Simulation summary

Formula; Space group; Functional; Bulk modulus B [GPa]; experiment
SnO2; #62; r²SCAN; 78; bulk modulus = 417 GPa (PbCl2 type)
baddeleyite-type TaON; -; r²SCAN; 292; -
ZnBe7O8; #115; r²SCAN; 213; -
KAg3Sn4Ge3Si3As12; #146; r2SCAN+rVV10; 44; -
Ca2InGa2GeSi2O12F; #11; r²SCAN; 115; -
K4Cu2O3; #15; r2SCAN+U; 30; -
GaAlF6; #155; r²SCAN; 46; -
RhAsSe; #31; r2SCAN+rVV10; 144; -
TaC; #194; GGA-PBEsol; 335; TaC (rock salt, Fm-3m): bulk modulus = 283 GPa (single crystal, from measured single-crystal elastic constants)
Ra6Pt2TlBi; #31; r2SCAN+rVV10; 23; -
CuHgCdInTe4; I-4; r²SCAN; 44; -
KAl2GeAs; #14; r2SCAN+rVV10; 45; -
Hf2TeSe; P-6m2; r2SCAN+rVV10; 125; -
CaLa4N4; I4/m; r²SCAN; 82; -
W2MoReC4; Amm2; GGA-PBEsol; 412; -
HfV3O8; #29; r2SCAN+U; 199; -
NbSe2I2; #12; r2SCAN+D4; 20; -
antiperovskite Ca3SnO; -; r²SCAN; 60; -
TiOSe; I4/m; r2SCAN+rVV10; 90; -
Li2Lu2Y4N7; #166; r²SCAN; 150; -
WTe; #176; r2SCAN+rVV10; 32; -
SrCa2Zn4ON4; R3m; r²SCAN; 126; -
VO(AsO4); #9; r2SCAN+U; 53; -
BiAsO2S; #14; r2SCAN+D4; 37; -